With hybrid DFT (HSE06), we obtain for the complex formed by Cl on the C site and vanadium on the Si site in 4H-SiC (4H polytype, charge -1, spin 3/2, on the hexagonal site of C and the hexagonal site of Si, about Cs symmetry, nucleus: C with 4 Si at 1.87 to 1.91 Å, 4.53 Å from the atom with the most spin, mean of 3 alike) a ¹³C isotropic hyperfine parameter a_iso of 6.13 MHz, a ¹³C anisotropic hyperfine parameter b (A∥ = a + 2b) of 0.59 MHz, a ∫(ρ↑ − ρ↓) dV over the atom's Voronoi cell of 0.015 electrons, a PAW-sphere s spin population of the atom of 0.003 electrons and a net p-electron spin within the atom's projector augmented-wave sphere of 0.007 electrons. With DD-PBE0 on HSE06 geometries, we obtain for the point defect Zn_{C} in diamond (C) (charge -1, spin 1/2, about C3v symmetry, nucleus: C with 4 C at 1.53 to 1.55 Å, 2.35 Å from the atom with the most spin, mean of 3 alike) a ¹³C isotropic hyperfine parameter a_iso of 27.8 MHz, a ¹³C anisotropic hyperfine parameter b (A∥ = a + 2b) of 4.70 MHz and a ∫(ρ↑ − ρ↓) dV over the atom's Voronoi cell of 0.035 electrons.